DFT results

Compound	Case	Theory	Remark	E_a from an Arrhenius fit of the defect diffusivity over 100–400 °C, charge state +1 [eV]	Arrhenius pre-exponential of the diffusivity as log10(D_0 in cm²/s), q = +1, T = 100–400 °C
interstitial H in amorphous InGaZnO4 of low density (5.53 g/cm³)	168-atom sample no. 2	HSE06 + transition-state theory with r2SCAN prefactors	a learned potential made the glass; the activation energy is too high, to judge by measurements	1.36	-1.1